Formula & Space group & System & Functional & Remark & Result & experiment \\
\hline
HfO$_6$TaZr & Cmmm & - & MVS & - & density of electronic states g(E) within roughly 0.4 eV on either side of the Fermi level 0.509 states/eV per atom & - \\
Hf3ZrIn2C2 & P3m1 & - & PBEsol & - & density of electronic states g(E) within roughly 0.4 eV on either side of the Fermi level 0.301 states/eV per atom & - \\
BaCoO$_6$Ru & P$\bar{3}$1m & - & PBEsol & - & density of electronic states g(E) within roughly 0.4 eV on either side of the Fermi level 0.575 states/eV per atom; spin polarisation near the Fermi level -23.77 %; maximum local spin moment 1.122 Bohr magnetons & - \\
C$_7$Ge$_8$Si & P3m1 & +1.6% biaxial strain in the (0001) plane & r2SCAN+rVV10 & - & density of electronic states g(E) within roughly 0.4 eV on either side of the Fermi level 0.223 states/eV per atom; energy relative to the unstrained structure 5.492 meV per atom; average in-plane normal stress (+ tensile, − compressive) 4.195 GPa & - \\
O$_8$P$_2$RuTi & Amm2 & - & PBEsol & - & density of electronic states g(E) within roughly 0.4 eV on either side of the Fermi level 0.309 states/eV per atom & - \\
O$_7$Ru$_2$Sr$_3$ & I4/mmm & -2.4% biaxial strain in the (001) plane & TPSS & - & density of electronic states g(E) within roughly 0.4 eV on either side of the Fermi level 0.430 states/eV per atom; spin polarisation near the Fermi level -9.73 %; maximum local spin moment 1.131 Bohr magnetons & - \\
Al$_5$GaN$_5$Sb & P3m1 & +1.5% biaxial strain in the (0001) plane & rev-vdW-DF2 & - & density of electronic states g(E) within roughly 0.4 eV on either side of the Fermi level 0.105 states/eV per atom; energy relative to the unstrained structure 6.187 meV per atom; average in-plane normal stress (+ tensile, − compressive) 4.935 GPa & - \\
Ag$_2$GeP$_6$Si$_2$Sn & P1 & P1 order with 57% unlike pairs & PBEsol & - & density of electronic states g(E) within roughly 0.4 eV on either side of the Fermi level 0.159 states/eV per atom; E$_{rel}$ (reference: P1 ordering, 71% unlike pairs) 1.336 meV per atom & - \\
Re$_3$S$_4$Te$_4$Zr & R3m & - & r2SCAN & - & density of electronic states g(E) within roughly 0.4 eV on either side of the Fermi level 0.416 states/eV per atom & - \\
BiSbU & P4/nmm & +1.2% biaxial strain in the (001) plane & r2SCAN & doubtful: the cell isn't fully relaxed & density of electronic states g(E) within roughly 0.4 eV on either side of the Fermi level 1.136 states/eV per atom; maximum local spin moment 2.422 Bohr magnetons; energy relative to the unstrained structure 5.940 meV per atom; average in-plane normal stress (+ tensile, − compressive) 0.951 GPa & - \\
NbMn8Co3 & P3m1 & - & PBEsol & - & density of electronic states g(E) within roughly 0.4 eV on either side of the Fermi level 1.309 states/eV per atom; spin polarisation near the Fermi level 5.50 %; G$_{VRH}$ 109.5 GPa; E$_{Hill}$ 288.7 GPa; elastic tensor component C$_{11}$ 423.6 GPa; elastic tensor component C$_{12}$ 194.7 GPa & - \\
AsCu$_3$S$_3$Se & Aem2 & - & vdW-DF2 & - & density of electronic states g(E) within roughly 0.4 eV on either side of the Fermi level 0.263 states/eV per atom & - \\
Bi$_9$Cd$_4$Sr$_9$ & Pbam & +2% biaxial strain in the (010) plane, other dimensions held & r2SCAN+D3(BJ) & - & density of electronic states g(E) within roughly 0.4 eV on either side of the Fermi level 0.283 states/eV per atom; energy relative to the unstrained structure 6.927 meV per atom; average in-plane normal stress (+ tensile, − compressive) 1.523 GPa & - \\
Co$_6$Ge$_4$Pt & P3m1 & +1.5% biaxial strain in the (0001) plane & PBEsol & - & density of electronic states g(E) within roughly 0.4 eV on either side of the Fermi level 1.093 states/eV per atom; spin polarisation near the Fermi level -37.37 %; maximum local spin moment 1.399 Bohr magnetons; energy relative to the unstrained structure 5.209 meV per atom; average in-plane normal stress (+ tensile, − compressive) 4.429 GPa & - \\
C$_6$Ge$_3$Ta$_2$Ti & P3m1 & - & HSE06 & - & density of electronic states g(E) within roughly 0.4 eV on either side of the Fermi level 0.240 states/eV per atom & - \\
HfMn$_2$Ni$_9$ & I4/mmm & I4/mmm order with 56% unlike pairs & r2SCAN+rVV10 & - & density of electronic states g(E) within roughly 0.4 eV on either side of the Fermi level 0.596 states/eV per atom; spin polarisation near the Fermi level -29.80 %; maximum local spin moment 3.725 Bohr magnetons & - \\
SrCaNi8Sn4 & I422 & - & TPSS & - & density of electronic states g(E) within roughly 0.4 eV on either side of the Fermi level 0.729 states/eV per atom & - \\
Cr$_2$Mo$_8$Ta & C2/m & on the lattice of TaW2Mo8 & r2SCAN+rVV10 & - & density of electronic states g(E) within roughly 0.4 eV on either side of the Fermi level 0.609 states/eV per atom & - \\
delta-MoN & P63mc & at 5 GPa & PBEsol & - & density of electronic states g(E) within roughly 0.4 eV on either side of the Fermi level 0.405 states/eV per atom & - \\
Co$_8$Ta$_2$TiW & P$\bar{4}$m2 & - & PBEsol & - & density of electronic states g(E) within roughly 0.4 eV on either side of the Fermi level 1.462 states/eV per atom; spin polarisation near the Fermi level -11.16 %; maximum local spin moment 0.370 Bohr magnetons & - \\
Hf$_3$Ir$_2$Nb$_3$Ru$_4$ & P4/mmm & on the lattice of Hf3Zr3Ru4Ir2 & r2SCAN & - & density of electronic states g(E) within roughly 0.4 eV on either side of the Fermi level 1.106 states/eV per atom & - \\
Hf3NbN4 & C2/c & - & r2SCAN & - & density of electronic states g(E) within roughly 0.4 eV on either side of the Fermi level 0.290 states/eV per atom; total energy with respect to the Pmmm-ordered phase -14.93 meV per atom & - \\
Hf$_3$PtS$_4$Te$_4$ & P2/m & +3% biaxial strain in the (100) plane, other dimensions held & r2SCAN+D3(BJ) & - & density of electronic states g(E) within roughly 0.4 eV on either side of the Fermi level 0.227 states/eV per atom; energy relative to the unstrained structure 16.41 meV per atom; average in-plane normal stress (+ tensile, − compressive) 3.175 GPa & - \\
Fe$_4$N$_3$ & I4/mmm & spins alternating (110) planes & r2SCAN & - & density of electronic states g(E) within roughly 0.4 eV on either side of the Fermi level 0.899 states/eV per atom; spin polarisation near the Fermi level 13.63 %; maximum local spin moment 2.382 Bohr magnetons & - \\
In$_7$La$_4$Li$_2$MgPt$_2$ & P1 & - & BEEF-vdW & - & density of electronic states g(E) within roughly 0.4 eV on either side of the Fermi level 0.656 states/eV per atom & - \\
TiMo3S6Te2 & P3m1 & - & HSE06+D3(BJ) & - & density of electronic states g(E) within roughly 0.4 eV on either side of the Fermi level 0.136 states/eV per atom & - \\
Mo$_3$NbSe$_7$Te & P3m1 & +2% biaxial strain in the (0001) plane & r2SCAN+D3(BJ) & doubtful: the average over energy may be far from the value at the Fermi level itself, and can even change the other way & density of electronic states g(E) within roughly 0.4 eV on either side of the Fermi level 0.239 states/eV per atom & - \\
P & P2/m & - & HSE06+D3(BJ) & - & density of electronic states g(E) within roughly 0.4 eV on either side of the Fermi level 0.037 states/eV per atom; G$_{VRH}$ 32.63 GPa; E$_{Hill}$ 76.82 GPa; ν$_{VRH}$ 0.177 & P (white, I-43m): shear modulus 1.77 GPa, Young's modulus 4.61 GPa, Poisson's ratio 0.335 \\
NbSe$_8$SnTa$_2$ & Pmm2 & - & r2SCAN-L & - & density of electronic states g(E) within roughly 0.4 eV on either side of the Fermi level 0.582 states/eV per atom & - \\
Li$_3$NpS$_4$ & Fmmm & - & PBEsol & - & density of electronic states g(E) within roughly 0.4 eV on either side of the Fermi level 0.574 states/eV per atom; spin polarisation near the Fermi level 99.75 %; maximum local spin moment 2.184 Bohr magnetons & - \\
FeNiRh$_2$Zr$_8$ & P42$_1$2 & -2.25% biaxial strain in the (001) plane & SG4 & - & density of electronic states g(E) within roughly 0.4 eV on either side of the Fermi level 1.108 states/eV per atom & - \\
Hf$_3$NiRu$_2$ & I4/mmm & I4/mmm order with 56% unlike pairs & vdW-DF-C09 & - & density of electronic states g(E) within roughly 0.4 eV on either side of the Fermi level 0.606 states/eV per atom & - \\